{"formula": "third transition state in the aqueous cleavage of the Si-N bond of Si(NH2)3-NHCH3 (a cluster model of SiCN) by acid hydrolysis with H3O⁺", "case": "3 further explicit waters, etchant at 1 mol/L, associative path; at this point: Si-N breaks", "xc": "ωB97M-V/SMD//B3LYP-D4", "Si-N Wiberg bond order (bond to the leaving group)": 0.09, "intrinsic atomic orbital charge on the central Si [e]": 1.82, "intrinsic atomic orbital charge on the leaving N [e]": -0.69}
{"formula": "baddeleyite-type hafnium oxide", "case": "vacancy–magnesium complex (V_O–Mg_Hf), charge +1, spin 1/2, on the O site with 3 Hf at a mean 2.08 Å, about C1 symmetry, nucleus: O with 2 Hf at 2.00 to 2.10 Å and 1 Mg at 2.11 Å, 2.57 Å from the atom with the most spin", "xc": "HSE", "remark": "this charge is never the stable one", "principal ¹⁷O hyperfine value (smallest in size) [MHz]": -4.65, "principal ¹⁷O hyperfine value (middle in size) [MHz]": -5.02, "principal ¹⁷O hyperfine value (largest in size) [MHz]": -44.4, "core-polarization part of the isotropic ¹⁷O hyperfine coupling [MHz]": 10.9}
{"formula": "As_Si in TaSi2(10-12) (Si termination, depth 1.9 Å)", "xc": "RPBE on rescaled rev-vdW-DF2 geometries", "remark": "the same calculation in rev-vdW-DF2 missed its lab check on pure metals", "substitution energy (As taken from gaseous AsH3 minus 3/2 H2, Si returned to solid Si) [eV]": 0.07, "segregation energy (from the like site 4.2 Å deep, negative if this site is favored) [eV]": -0.13}
{"formula": "interstitial oxygen in amorphous indium gallium zinc oxide (In:Ga:Zn = 5:1:6)", "case": "at a site where it rests at charge 0 as a peroxide ion, with O bonded to In at 2.20 Å, In at 2.28 Å, In at 2.55 Å, and O bonded to In at 2.23 Å, In at 2.28 Å, Zn at 2.40 Å, Fermi level at the conduction band minimum, against ½O2", "xc": "HSE", "remark": "a learned potential made the glass; not checked against measurements, and a related check on crystals missed; one site in one model; includes a lasting rearrangement of the glass", "formation energy (charge -2) [eV]": -0.62}